Computed values

Q: What does HSE06@PBE give for the (11-20) surface of YAlO3 (space group R-3c) (5.3 Å film)?
A: The theoretical smallest direct gap is 5.541 eV.

Q: What does DFT-PBEsol give for a neutral vacant zirconium site (Va_Zr) in Zr2Ta3 (space group R-3m, No. 166) (35-atom supercell)?
A: The mean outward shift of the defect site's first shell of neighbours is -0.171 Å and the largest shift of a host atom is 1.044 Å.

Q: What does DFT-HSE06 give for vanadium on the magnesium site in MgHg2STe2 (space group P3m1, No. 156) (site fraction 1/4) (remark: doubtful: the moment doesn't fit the electron count, so bands are partly filled on this k-mesh)?
A: The theoretical gap between filled and empty levels is 0.000 eV, the net spin moment of the cell is 2.5 μB and the largest spin moment on one atom is 2.308 μB.

Task: estimate the revTPSS result for Sn2Si4C5Ge (space group Pm, No. 6) (remark: doubtful: it includes the strain energy of another functional's geometry).
Answer: formation energy 0.20 eV/atom

Q: What does DFT-PBE give for Na2TaNbO6 (space group R3, No. 146) (remark: doubtful)?
A: The hole mass (harmonic mean over directions) is 4.364 m_e.

Q: What does DFT-PBE give for NbV3O8 (space group P2/m, No. 10)?
A: The magnetic moment is 0.33 μB/atom.

Q: What does PBE0@PBE give for a freestanding sheet of SnPtSe3S?
A: The theoretical band gap is 2.16 eV.

Task: estimate the DFT-r2SCAN result for the (100) ordered PtGe0.5Si0.5 surface (space group Pmn2_1, No. 31) (3.6-Å-thick slab).
Answer: density of states within about 0.2 eV of the Fermi level 0.532 states/eV per atom

Q: What does DFT-r2SCAN give for the (10-10) CaGa2 surface (space group P6_3/mmc, No. 194) (15.3-Å-thick slab)?
A: The work function is 4.63 eV.

Q: What does DFT-PBEsol give for the (10-10) ZrReSi surface (space group P-62m, No. 189) (6.0-Å-thick slab)?
A: The work function is 4.04 eV.

Task: estimate the revPBE+D3(BJ) result for the (010) CdHg2Te3 surface (space group Imm2, No. 44) (20.8-Å-thick slab) (remark: doubtful: the reference from which the result counts may be unsound).
Answer: surface energy 0.43 J/m2

Q: What does DFT (LDA) give for a freestanding sheet of SnPtS3Se (space group Pm, No. 6) (number of layers: 1)?
A: The hole mass (harmonic mean over directions) is 0.491 m_e.

Q: What does MACE-MPA-0 (machine-learned potential) give for In2AsSb (space group Pmn21)?
A: The volume is 32.8 Å³/atom.

Task: estimate the DFT-r2SCAN result for YSc2InN4 (space group I-4m2, No. 119).
Answer: volume 12.6 Å³/atom

Task: estimate the DFT-r2SCAN result for the (110) surface of B2 RuTi (space group Pm-3m) (17.2 Å film).
Answer: mean distance to the nearest neighbour 2.615 Å, distance between the film's outermost nuclei 15.25 Å and shortest distance between two atoms 2.513 Å

Task: estimate the DFT (LDA) result for the (010) surface of monoclinic ZrO2 (space group P21/c) (10.5 Å film).
Answer: ionization potential 4.01 eV